Calculated properties

According to PBEsol, the band of the O-H stretch of hydrogen-bonded OH bonded to Ga and In (one mode per cell) at the reacting site before the step O-GaMe2* + H2O → O-GaMe(OH)* + CH4 (earlier: GaMe3 binds at O-H and loses Me as CH4) on amorphous InGaZnO4 surface carrying 6.9 × 10¹⁴ OH/cm² (slab model with a cell area of 1.2 nm²) (remark: not checked against measurements; one small patch, and a learned potential made the glass; noisy force constants; rough, from few k-points) has an infrared intensity (per cell, summed over both in-plane directions) of 1700 km/mol.
According to HSE06 ΔSCF on r2SCAN+rVV10 geometries, a C atom (bonded to H, O and 2 C; one of 3 alike) of intact adsorbed Al(OiPr)3 on hydroxylated α-Al2O3(0001) slab carrying 15.3 bridging OH groups per square nanometer of surface (areal coverage of 0.73 per square nanometer) (remark: its lab check passed, but had no case like this) has a core-level C 1s binding energy (from the vacuum level of the adsorbate-free surface, calibrated to one measured line) of 290.89 eV.
At the r2SCAN level, an O atom (bonded to 4 Zn; 3.35 Å from the defect) at an O vacancy (charge 0; the missing O was bonded to 4 Zn; nearest metals Zn at 1.6 Å, Zn at 1.7 Å, Zn at 1.7 Å, Zn at 2.0 Å and Zn at 3.1 Å) in amorphous Ga-Zn oxide (Ga:Zn = 1:5) (remark: such values missed their lab check; a learned potential made the glass) shows a quadrupole coupling C_Q of ¹⁷O of 2.64 MHz and a field-gradient asymmetry η of 0.43.
According to r2SCAN, a Zn atom (bonded to 4 O; 3.61 Å from the defect) at interstitial H (charge -1; as H on metal; nearest metals Zn at 1.7 Å, Zn at 1.9 Å, Zn at 2.5 Å, Zn at 2.8 Å and Zn at 3.1 Å) in In-Ga-Zn oxide (amorphous, 2:1:3 metal atomic ratio) (remark: not checked against measurements; a learned potential made the glass; usually not the lowest form at this charge; includes a lasting rearrangement of the glass; without the cell's charged background, about 0.2 eV higher per unit of positive charge; with the core hole its sign may differ) has an initial-state Zn 1s binding-energy shift (relative to its element's mean in the defect-free film) of -0.12 eV and an initial-state Zn 1s binding-energy shift (relative to the same atom without the defect) of 0.18 eV.
At the PBEsol level, P diffusion along the coincidence interface of Rh(111) with O-terminated α-quartz SiO2(0001) (matched at 13:4 surface cells, rotated by 13.9°, SiO2 strained by -1.5% and -1.5%) (remark: the same calculation in r2SCAN missed its lab check; an idealized interface; metastable, as the host can rebuild around the defect) shows a migration barrier of the P interstitial or interstitialcy (along [-101]) of 1.83 eV and a migration barrier of the P interstitial or interstitialcy (along [1-21]) of 1.83 eV.
According to r2SCAN, one chlorine atom introduced into the amorphous Ta75Si25 structure (mean of the supercells, without zero-point correction) (remark: not checked against measurements; a most stable site has a host atom moved to another place, and a lower one may have been missed; the glass itself settled at a site, which makes this unsure; for H in metallic glasses such barriers are mostly above the measured ones; a learned potential made the glass) has an activation energy of diffusion of 2.46 eV.
According to r2SCAN with a full core hole, an O atom (neighbours Ga at 1.83 Å (which has 4 O), Zn at 1.86 Å (4 O), Zn at 1.95 Å (4 O)) in a-GaZnO (Ga:Zn = 2:1) (quenched, defect-free, sample ID 6, 1 eV broadening applied, energy calibrant: measured ZnO peak) (remark: such values missed their lab check; a learned potential made the glass) has an onset of the O K-edge absorption (where the cross-section reaches 0.25 Mb) of 532.20 eV, a centroid of the O K-edge absorption (over 528 to 548 eV) of 538.84 eV, a peak energy of the O K-edge absorption (1st of 3 peaks) of 533.7 eV, a peak energy of the O K-edge absorption (2nd of 3 peaks) of 536.0 eV and a peak energy of the O K-edge absorption (3rd of 3 peaks) of 538.4 eV.
According to rev-vdW-DF2, the elementary step CCHCCH(O)CH2CH2CC* + * → CCCH2CH2CH(C)O* + CHC* on Ir(100) (remark: not checked against measurements) has a reaction energy (each species adsorbed separately) of 0.02 eV.
At the HISS level, the cadmium–magnesium complex (Cd_Ga–Mg_Ga) in gallium nitride (total spin moment of 2 μB in the 0 charge state and 1 μB in the -1 charge state) shows a mass-weighted displacement ΔQ between the charge states (0/-1) of 1.69 amu^½ Å and a largest displacement of an atom between the charge states (0/-1) of 0.09 Å.
At the ωB97X-D3(BJ) level, gaseous Pt(CO)3(SMe2)⁺ (doublet, cation of: tricarbonyl(dimethyl sulfide)platinum) shows a Hirshfeld charge on the Pt atom of 0.25 e, a least positive Hirshfeld charge on one carbonyl ligand of 0.10 e, a most positive Hirshfeld charge on one carbonyl ligand of 0.12 e, a Hirshfeld charge on the dimethyl sulfide ligand of 0.40 e, a Hirshfeld spin population on the Pt atom of 0.45 and a lowest Hirshfeld spin population on one carbonyl ligand of 0.13.
According to DD-RSH-CAM, arsenic at an interstitial site (As_i) in antimonselite (antimony triselenide) (remark: a lower state may be missing; a further charge may be stable; this method missed its lab check) has a highest stable charge of 3 e.
At the rev-vdW-DF2 level, an ordered monolayer of the thiol C11H25NS (R-SH → RS* + ½ H2, R = 11-aminoundecyl) on bare (100)-oriented copper surface (remark: this kind of calculation missed its lab check; without the metal adatoms that real thiolates bind) shows a packing density with the lowest energy per molecule (out of 3.94, 4.51 and 5.26) of 3.94 molecules/nm².
At the r2SCAN + defect scattering theory level, the nitrogen–vacancy complex (N_i–V_Al) in niobium trialuminide in I4/mmm, no. 139 (D022-type structure, Al vacancy at 4d) (remark: not checked against measurements; only the initial slope, as a whole at.% may add far less) shows a residual resistivity in the dilute limit (averaged over directions) of 211 μΩ cm per at.%, a residual resistivity in the dilute limit (along a) of 231 μΩ cm per at.% and a residual resistivity in the dilute limit (along c) of 172 μΩ cm per at.%.
At the HSE06 + transition-state theory with a kT/h prefactor level, a Si dangling bond (backed by three Si) near the interface of HfO2 on Si(001) (0.7 Å into the Si from interface 2, the lower (001) face of Si against HfO2, total charge 0, reaction: Si-H + NH3 → Si-NH2 + H2) (remark: one path at one site in one model; an end point may not be fully relaxed; more than one step, with one saddle converged; the products have a lower arrangement; not checked against measurements) shows a log10 of the zero-point-corrected reverse rate per second (at 125 °C) of -2.9 and a log10 of the zero-point-corrected reverse rate per second (at 400 °C) of 3.8.
At the ωB97X-D3(BJ) level, TS(VCl4 + SiH4 → V(SiH3)Cl3 + HCl, gas-phase silylation) (doublet PES) shows a magnitude of the imaginary frequency of 629 cm-1, a V-H distance (additional bond between the two reactants) of 1.88 Å, a V-H Mayer bond order (additional bond between the two reactants) of 0.20, a Cl-Si distance (additional bond between the two reactants) of 2.78 Å, a Cl-Si Mayer bond order (additional bond between the two reactants) of 0.17 and a total Hirshfeld charge on the first reactant's atoms of -0.14 e.
At the PBEsol level, nonpolar layered hexagonal AlN in which the layers are held flat and yttrium substitutes for 8.33% of the cations by filling neighboring basal layers in sequence (unstrained Al44Y4N48 supercell) (remark: not checked against measurements) shows a lattice constant a of 3.369 Å and a lattice constant c of 4.225 Å.
At the PBEsol ΔSCF on r2SCAN+rVV10 geometries level, a C atom (in CH3; bonded to 3 H, and to Ge of the surface) of reacted InMe3 (split into C2H6In (on Ge) and CH3 (on Ge)) on Ge(100)-(2×1), with one H on each dimer atom (coverage 0.78 per nm²) (remark: not checked against measurements; other products may be lower) shows a core-level C 1s binding-energy shift (relative to C bonded to 3 H and In in gaseous InMe3) of -0.41 eV.
According to RPBE on r2SCAN geometries, nickel diffusion via vacancies in RuTi in Pm-3m, no. 221 (occupying the Ti lattice site, associated with a missing Ti atom) (remark: not checked against measurements; an upper bound; activation energies built on it missed their lab check) has a migration barrier (in all three dimensions) of 2.44 eV and a top of the highest hop in which the guest moves (above the lowest guest-vacancy pair) of 2.03 eV.
At the rev-vdW-DF2 level, bond scission in adsorbed SiHCl yielding SiCl* + H* on the Si/Ti-terminated (131) plane of the C54 polymorph of TiSi2 (Miller indices for a < b < c) (remark: not checked against measurements) shows a reaction energy (each species adsorbed separately) of 0.33 eV.
According to rev-vdW-DF2, an isolated Pb adatom on the clean (010) surface of NiSi (space group Pnma, shortest axis b) (remark: the same calculation in r2SCAN+rVV10 missed its lab check on barriers; the thin slab distorts; the surface is metastable, as it has a lower form) has a hopping diffusion barrier in the easiest direction of 0.504 eV.
At the RPBE//rev-vdW-DF2 level, ScCp3 adsorbed on Al/Sc-terminated Al3Sc(111) precovered with 2.5 (Cp) per nm² (2.03 nm² cell) (remark: the same calculation in rev-vdW-DF2 missed its lab check on clean surfaces; the surface itself rearranges; an adsorbed state may be short-lived) shows an adsorption energy (negative if bound) of 0.69 eV and a change in adsorption energy from the clean surface (positive if weaker) of 0.91 eV.
According to RPBE, interstitial H diffusion along the (11-22) twin boundary in WC-type TaN (remark: not checked against measurements) has a migration barrier (along [1-100]) of 2.26 eV, a migration barrier (along [11-2-3]) of 0.35 eV, a migration barrier in the easiest direction minus the bulk's of -1.54 eV and a migration barrier in the easiest direction minus the bulk's, plus the segregation energy of -2.98 eV.
At the PBEsol on r2SCAN+rVV10 geometries level, a substrate-free HfO2 film 5 cation layers thick, cut parallel to the (211) plane of the antipolar Pbca crystal (Miller indices referred to a 10.0 × 5.2 × 5.0 Å cell, NH substituted for O, 4 per 89 Å² surface cell on each side) (remark: not checked against measurements; sensitive to the arrangement of H) shows a magnitude of the difference between its faces' vacuum levels of 0.00 eV.
At the r2SCAN on HSE06 geometries level, the bismuth–vacancy complex (Bi_Si–V_Si) in silicon (charge -1, spin 1, about C3v symmetry, nucleus: Si with 4 Si at 2.36 to 2.37 Å, 2.36 Å from the atom with the most spin, mean of 6 alike) (remark: the isotropic part lacks core polarization) shows an isotropic ²⁹Si hyperfine coupling a of -6.11 MHz and an axial ²⁹Si hyperfine coupling b (A∥ = a + 2b) of -1.91 MHz.
According to PBEsol on HSE06 geometries, a pair made of scandium at the silicon position and vanadium at the silicon position in 4H-silicon carbide (4H polytype, charge -1, spin 1/2, on the quasi-cubic site of Si and the quasi-cubic site of Si, about C1 symmetry, nucleus: Si with 4 C at 1.86 to 1.89 Å, 3.07 Å from the atom with the most spin, mean of 2 alike) (remark: the isotropic part lacks core polarization) has an isotropic ²⁹Si hyperfine coupling a of -34.6 MHz and an axial ²⁹Si hyperfine coupling b (A∥ = a + 2b) of -1.70 MHz.
According to HSE06, Hf on Al's site next to Zr on Al's site in wurtzite AlN in P63mc (in its lowest form at each charge) (remark: not checked against measurements) has a change in formation energy at a hydrostatic volume change of -1.5% (charge 0) of 353 meV, a change in formation energy at a hydrostatic volume change of +1.5% (charge 0) of -343 meV, a change in formation energy at -2% biaxial strain in the (001) plane (charge 0) of 1040 meV, a change in formation energy at +2% biaxial strain in the (001) plane (charge 0) of -1017 meV, a change in formation energy at -1% strain under uniaxial stress along [100] in the most favourable orientation (charge 0) of 181 meV and a change in formation energy at +1% strain under uniaxial stress along [100] in the most favourable orientation (charge 0) of -187 meV.
At the rev-vdW-DF2 level, the formation of C2H5* and I* from CH3CH2I* on the Ru(0001) slab with Cp preadsorbed at a surface density of 1.9 nm⁻² (periodic surface cell of 1.59 square nanometres) (remark: this method missed its lab check on clean surfaces' barriers; any barrier to entering the layer is left out; further bonds break past the saddle) shows an energy of the transition state relative to the gas-phase reactant of -1.15 eV.
At the HSE06 on r2SCAN+rVV10 geometries level, GaS multilayer (N = 4) with stacking sequence (AbbA)(BaaB)(AbbA)(BaaB) (sites labeled bottom to top, uppercase for anions and lowercase for cations) (remark: not checked against measurements) shows a valence band maximum relative to the vacuum above (at Γ) of -6.283 eV, a share of the valence band maximum on layer 1 from the bottom of 13 %, a share of the valence band maximum on layer 2 from the bottom of 37 %, a share of the valence band maximum on layer 3 from the bottom of 37 %, a share of the valence band maximum on layer 4 from the bottom of 13 % and a conduction band minimum relative to the vacuum above (at M) of -3.753 eV.
According to PBEsol on r2SCAN geometries, dissolved Y in RuSi in Pm-3m (rich limits set by the pure elements or spontaneous vacancies, ignoring other compounds) (remark: the same calculation in r2SCAN missed its lab check) has an equilibrium activation energy of diffusion by Si vacancies, from its most stable site (Ru-rich) of 2.56 eV and an equilibrium activation energy of diffusion by Si vacancies, from its most stable site (Si-rich) of 3.48 eV.
At the rev-vdW-DF2 level, the reaction SiCl4* → SiCl3* + Cl* on Si-terminated IrSi(011) (axes b < a < c) precovered with 10.2 P per nm² (1.57 nm² cell) (remark: this method missed its lab check on clean surfaces' barriers; DFT didn't follow the whole path) shows an activation barrier from the adsorbed reactant of 0.66 eV and an energy of the transition state relative to the gas-phase reactant of 0.31 eV.
At the r2SCAN+rVV10 on rev-vdW-DF2 geometries level, an ordered monolayer of the sulfonic acid C4H10O3S (R-SO3H → RSO3* + ½ H2, R = butyl) on bare (111)-oriented silver surface (remark: this kind of calculation missed its lab check) shows a packing density with the lowest energy per molecule (out of 3.47, 3.97 and 4.63) of 3.97 molecules/nm².
According to ωB97M-V/SMD//B3LYP-D4 with 12 explicit outer waters and a learned potential's vibrations, the aqueous conversion of [WO3(C3H4O3)]²⁻ (trigonal bipyramidal, singlet, ligand bound by 1 alcohol O and 1 carboxyl O) to [WO2(C3H4O3)(OH)2]²⁻ (octahedral, singlet, ligand bound by 1 alcohol O and 1 carboxyl O) (balanced by liquid water; ligand, in any protonation state: L-lactate) (remark: not checked against measurements; unsure by about 10 kJ/mol) has a standard Gibbs energy change at 25 °C of 10.0 kJ/mol.